[PBEsol+SOC] Cu2UP2O10 (C2/m): maximum atom-resolved spin moment = 0.601 Bohr magnetons, largest single-atom μ_orb (magnitude) = 0.044 Bohr magnetons
[DFT (PBEsol)] Al3Ga5As7Sb (Pm), substitutional Be on the Al site (site 1 of 3), 1 in 6: ΔE_sub = 0.83 eV
[r2SCAN+rVV10] MoNbV2Te8 (Pmm2): cell length a = 3.632 Å, b-axis length = 13.75 Å, c-axis length = 6.282 Å
[r2SCAN meta-GGA] Y3GeC (Cmcm), (100)-oriented surface, 5.5 Å film (remark: doubtful: the cells may differ in a second way, such as a distortion that only some of them made, so their differences needn't come from the stated change): surface energy γ = 1.37 J/m2
[DFT (PBEsol)] Mo4Ta3 (R-3m), (0001)-oriented surface, 6.5 Å film: vacuum work function = 3.87 eV
[HSE06 hybrid DFT] Ag4Au5 (I4/mmm), (100)-oriented surface, 8.6 Å film: density of states N(E) averaged over approximately E_F ± 0.2 eV = 0.253 states/eV per atom
[HSEsol] Ni2FeNb (I4/mmm): calculated band gap = 0.00 eV
[r2SCAN+SOC] Pt3Hf5 (I4/mcm), neutral Hf vacancy (15-fold site), 32-atom cell: density of states N(E) averaged over approximately E_F ± 0.4 eV = 0.880 states/eV per atom
[DFT (PBEsol)] NbK2RbO4 (I-42m), (100)-oriented surface, 14.8 Å film: mean nearest-neighbour (NN) spacing = 2.160 Å, separation of the film's two opposite outermost atomic planes = 13.35 Å, closest atom–atom distance = 1.850 Å
[rMS-RPBEl] RaN2 (C2/c), (010) surface, 6.7 Å film: vacuum work function = 1.43 eV
[HSE06 hybrid DFT] Cr4ZnCuS8 (I-4m2), neutral S vacancy (next to 3 Cr and 1 Cu), 28-atom cell, from the pure elements (remark: doubtful: it includes the strain energy of another functional's geometry): formation enthalpy = 1.28 eV
[r2SCAN meta-GGA] AlFeGe (P42/mmc), substitutional Ga on the Al site, 25% Ga: density of states N(E) averaged over approximately E_F ± 0.4 eV = 0.598 states/eV per atom